First-principles data

Within HSE06+D3(BJ), TaZr2Se6 in C2/m, monoclinic (remark: doubtful: it includes the strain energy of another functional's geometry) is found to have a formation energy per atom of -1.27 eV atom⁻¹. Within hybrid DFT (HSE06), GaAlTe5 in I-4, tetragonal is found to have a formation energy per atom of -0.36 eV atom⁻¹. CdRb3KP2 in R3m, rhombohedral was studied in SCAN+rVV10, where its formation energy per atom equals -0.43 eV atom⁻¹. Within hybrid DFT (HSE06), Cu2Ge3O8 in C2/m (remark: not the ground state) is found to have a formation energy per atom of -1.35 eV atom⁻¹. Within SevenNet-l3i5 (machine-learned potential), RbSbF3Br in P-1, triclinic is found to have a formation energy per atom of -2.26 eV atom⁻¹. Within DFT (LDA), PtZrSe4 in C2/m, monoclinic (remark: doubtful: it includes the strain energy of another functional's geometry) is found to have a formation energy per atom of -0.83 eV atom⁻¹. Ti8Si2C3N in Cm, monoclinic was studied in PET-OMAD-S (machine-learned potential), where its formation energy per atom equals -1.04 eV atom⁻¹. Within PET-MAD-S 1.6+D3(BJ) (machine-learned potential), Hg2SeTe in R3m, rhombohedral is found to have a formation energy per atom of -0.21 eV atom⁻¹. Within SG4, GaIn4Te3Se2 in R-3m, rhombohedral (remark: doubtful: it includes the strain energy of another functional's geometry) is found to have a formation energy per atom of -0.30 eV atom⁻¹. Within MACE-MPA-0 (machine-learned potential), Sn4Au5 in I4/m, tetragonal is found to have a formation energy per atom of -0.07 eV atom⁻¹. Within PET-OMat-S (machine-learned potential), GaInS2 in I4/mcm, tetragonal is found to have a formation energy per atom of -0.54 eV atom⁻¹. When In2Te (phase not stated) is measured, the formation enthalpy is -19.1 kcal/mol (298 K). Within SevenNet-l3i5 (machine-learned potential), In2Te in P-3m1, trigonal (remark: doubtful: it relaxed to a cell whose proportions differ from the given one's by over 8%) is found to have a formation energy per atom of -0.22 eV atom⁻¹. Within DFT-PBEsol, W4VTa in P4/mmm, tetragonal is found to have a formation energy per atom of -0.10 eV atom⁻¹. A sheet of W2SeTe3 in Cm, monoclinic (1 monolayer) was studied in rVV10, where its formation energy per atom equals 0.02 eV atom⁻¹. Within PET-MAD-S 1.6 (machine-learned potential), VHf6As2 in P-62m, hexagonal is found to have a formation energy per atom of -0.58 eV atom⁻¹. RaAs2O6 in P-31m, trigonal was studied in DFT-PBEsol, where its formation energy per atom equals -1.81 eV atom⁻¹.